Calculated properties

Compound, System, Theory, Remark, Result
melt-quenched amorphous InGaZnO4 (quench rate 3 K/ps), "Zn atom (bonded to 4 O and 1 H; to 4 O without the defect; 1.92 Å from the defect) at interstitial H (charge -1; as H on metal; nearest metals Zn at 1.6 Å, Zn at 1.9 Å, In at 2.5 Å, Zn at 2.7 Å and In at 2.8 Å)", HSE06 on r2SCAN geometries, "such values missed their lab check; a learned potential made the glass; usually not the lowest form at this charge; includes a lasting rearrangement of the glass; the sign means little, as η is near 1", zinc-67 quadrupolar coupling C_Q -11.4 MHz
amorphous In-Zn-O with In:Zn = 1:3, "Zn atom (neighbours O at 1.93, 1.96, 2.16 and 2.30 Å; H at 1.63 Å; nearest metal Zn at 2.55 Å; 1.63 Å from the defect) at interstitial H (charge -1; as H on metal; nearest metals Zn at 1.6 Å, Zn at 1.8 Å, Zn at 1.8 Å, Zn at 2.5 Å and Zn at 3.3 Å)", r2SCAN, "such values missed their lab check; a learned potential made the glass; usually not the lowest form at this charge; the sign means little, as η is near 1", zinc-67 quadrupolar coupling C_Q 22.6 MHz; asymmetry ηQ of the quadrupole coupling tensor 0.98
amorphous In-Ga-Zn oxide (In:Ga:Zn = 2:1:2), "Zn atom (bonded to 4 O; 3.42 Å from the defect) at an O vacancy (charge +2; the missing O was bonded to 3 In; nearest metals In at 2.5 Å, In at 2.5 Å, In at 2.5 Å, In at 3.3 Å and Zn at 3.4 Å)", LAK on r2SCAN geometries, such values missed their lab check; a learned potential made the glass; includes a lasting rearrangement of the glass, zinc-67 quadrupolar coupling C_Q 13.2 MHz
a-InGaZnO (In:Ga:Zn = 3:1:2), "Zn atom (bonded to 5 O at 1.89 to 2.40 Å), defect-free quenched configuration #2", r2SCAN with semicore states, such values missed their lab check; a learned potential made the glass, zinc-67 quadrupolar coupling C_Q -28.1 MHz
amorphous Ga-Zn-O with Ga:Zn = 1:5, "Zn atom (bonded to 4 O; 3.51 Å from the defect) at an O vacancy (charge +2; the missing O was bonded to 1 Ga and 3 Zn; nearest metals Zn at 2.3 Å, Zn at 2.4 Å, Ga at 2.7 Å, Zn at 2.7 Å and Zn at 3.2 Å)", r2SCAN, such values missed their lab check; a learned potential made the glass, zinc-67 quadrupolar coupling C_Q 11.7 MHz; asymmetry ηQ of the quadrupole coupling tensor 0.21
a-InGaZnO (In:Ga:Zn = 1:3:6), "Zn atom (bonded to 4 O; 3.72 Å from the defect) at interstitial H (charge -1; as a hydroxyl; nearest metals Zn at 2.4 Å, Zn at 2.4 Å, Zn at 2.6 Å, Ga at 2.7 Å and Ga at 2.8 Å)", LAK on r2SCAN geometries, "such values missed their lab check; a learned potential made the glass; metals trap two of the electrons, and in HSE06 such forms are almost never as stable as charge +1; includes a lasting rearrangement of the glass", zinc-67 quadrupolar coupling C_Q 33.3 MHz
a-InGaZnO (In:Ga:Zn = 4:2:3), "Zn atom (bonded to 5 O at 1.96 to 2.47 Å), defect-free quenched configuration #6", HSE06 on r2SCAN geometries, such values missed their lab check; a learned potential made the glass, zinc-67 quadrupolar coupling C_Q 13.1 MHz
amorphous Ga-Zn-O with Ga:Zn = 1:2, "Zn atom (bonded to 4 O; 2.61 Å from the defect) at interstitial H (charge +1; as a hydroxyl; nearest metals Zn at 2.3 Å, Zn at 2.4 Å, Ga at 2.5 Å, Zn at 2.5 Å and Zn at 2.6 Å)", r2SCAN, such values missed their lab check; a learned potential made the glass, zinc-67 quadrupolar coupling C_Q 16.4 MHz; asymmetry ηQ of the quadrupole coupling tensor 0.30
amorphous In-Zn-O with In:Zn = 1:2, "Zn atom (bonded to 4 O; 3.86 Å from the defect) at an O vacancy (charge 0; the missing O was bonded to 2 In and 2 Zn; nearest metals In at 2.0 Å, Zn at 2.0 Å, Zn at 2.1 Å, In at 2.4 Å and Zn at 3.4 Å)", LAK on r2SCAN geometries, such values missed their lab check; a learned potential made the glass; it may ionize in a larger cell, zinc-67 quadrupolar coupling C_Q -16.6 MHz
amorphous Ga-Zn oxide (Ga:Zn = 1:1), "Zn atom (bonded to 4 O at 1.96 to 2.05 Å), defect-free, quenched sample 1", r2SCAN, such values missed their lab check; a learned potential made the glass, zinc-67 quadrupolar coupling C_Q 20.6 MHz; asymmetry ηQ of the quadrupole coupling tensor 0.24
amorphous In-Ga-Zn oxide (In:Ga:Zn = 2:1:3), "Zn atom (bonded to 4 O at 1.92 to 2.07 Å) (the highest in coupling of 3 such), defect-free, quenched sample 2", LAK on r2SCAN geometries, such values missed their lab check; a learned potential made the glass, zinc-67 quadrupolar coupling C_Q 24.4 MHz
amorphous In-Ga-Zn oxide (In:Ga:Zn = 1:3:2), "Zn atom (with a share of the trapped electrons; neighbours O at 1.92, 2.04 and 2.10 Å; nearest metal In at 2.52 Å; 4.68 Å from the defect) at an O vacancy holding one H (charge -1; as H on metal; the missing O was bonded to 1 In, 1 Ga and 2 Zn; nearest metals Ga at 1.5 Å, Zn at 1.9 Å, Zn at 2.6 Å, In at 2.7 Å and Ga at 3.6 Å)", r2SCAN, "such values missed their lab check; a learned potential made the glass; it may ionize in a larger cell; metals trap two of the electrons, and in HSE06 such forms are almost never as stable as charge +1", zinc-67 quadrupolar coupling C_Q -21.2 MHz; asymmetry ηQ of the quadrupole coupling tensor 0.79
amorphous In-Zn-O with In:Zn = 1:5, "Zn atom (bonded to 5 O; 3.66 Å from the defect) at an O vacancy holding one H (charge -1; as H on metal; the missing O was bonded to 4 Zn; nearest metals Zn at 1.8 Å, Zn at 1.9 Å, Zn at 2.4 Å, Zn at 2.6 Å and Zn at 3.2 Å)", r2SCAN, "such values missed their lab check; a learned potential made the glass; it may ionize in a larger cell; metals trap two of the electrons, and in HSE06 such forms are almost never as stable as charge +1", zinc-67 quadrupolar coupling C_Q -12.9 MHz; asymmetry ηQ of the quadrupole coupling tensor 0.80
amorphous Ga-Zn-O with Ga:Zn = 2:1, "Zn atom (bonded to 4 O; 2.19 Å from the defect) at an O vacancy holding one H (charge +1; as H on metal; the missing O was bonded to 2 Ga and 1 Zn; nearest metals Ga at 1.8 Å, Zn at 2.2 Å, Ga at 2.8 Å, Ga at 3.1 Å and Ga at 3.3 Å)", LAK on r2SCAN geometries, such values missed their lab check; a learned potential made the glass, zinc-67 quadrupolar coupling C_Q -27.7 MHz
amorphous In-Ga-Zn oxide (In:Ga:Zn = 1:1:4), "Zn atom (bonded to 5 O; 3.76 Å from the defect) at an O vacancy holding one H (charge +1; as H on metal; the missing O was bonded to 2 Ga and 1 Zn; nearest metals Zn at 1.9 Å, Ga at 1.9 Å, Ga at 1.9 Å, Ga at 3.2 Å and Ga at 3.4 Å)", r2SCAN, such values missed their lab check; a learned potential made the glass, zinc-67 quadrupolar coupling C_Q 14.8 MHz; asymmetry ηQ of the quadrupole coupling tensor 0.32
a-InGaZnO (In:Ga:Zn = 5:1:6), "Zn atom (bonded to 5 O at 1.95 to 2.29 Å), defect-free quenched configuration #3", r2SCAN, such values missed their lab check; a learned potential made the glass, zinc-67 quadrupolar coupling C_Q 20.8 MHz; asymmetry ηQ of the quadrupole coupling tensor 0.79
amorphous In-Ga-Zn oxide (In:Ga:Zn = 1:1:2), "Zn atom (bonded to 4 O; 3.17 Å from the defect) at interstitial H (charge -1; as H on metal; nearest metals Zn at 1.7 Å, In at 1.9 Å, Zn at 3.2 Å, Ga at 3.3 Å and Ga at 3.3 Å)", HSE06 on r2SCAN geometries, such values missed their lab check; a learned potential made the glass; usually not the lowest form at this charge, zinc-67 quadrupolar coupling C_Q 31.5 MHz
amorphous In-Ga-Zn oxide (In:Ga:Zn = 2:1:1), "Zn atom (bonded to 5 O at 1.96 to 2.48 Å), defect-free, quenched sample 1", LAK on r2SCAN geometries, such values missed their lab check; a learned potential made the glass, zinc-67 quadrupolar coupling C_Q -11.0 MHz
amorphous In-Zn-O with In:Zn = 1:1, "Zn atom (bonded to 4 O; 2.78 Å from the defect) at interstitial H (charge -1; as H on metal; nearest metals Zn at 1.7 Å, In at 1.8 Å, Zn at 2.7 Å, Zn at 2.8 Å and Zn at 2.8 Å)", LAK on r2SCAN geometries, such values missed their lab check; a learned potential made the glass; usually not the lowest form at this charge, zinc-67 quadrupolar coupling C_Q 23.2 MHz
a-InGaZnO (In:Ga:Zn = 5:1:3), "Zn atom (bonded to 4 O; 3.58 Å from the defect) at an O vacancy holding one H (charge -1; as H on metal; the missing O was bonded to 2 In, 1 Ga and 1 Zn; nearest metals Ga at 2.0 Å, In at 2.2 Å, In at 2.2 Å, Zn at 2.3 Å and In at 3.4 Å)", r2SCAN, "such values missed their lab check; a learned potential made the glass; it may ionize in a larger cell; metals trap two of the electrons, and in HSE06 such forms are almost never as stable as charge +1", zinc-67 quadrupolar coupling C_Q 28.7 MHz; asymmetry ηQ of the quadrupole coupling tensor 0.29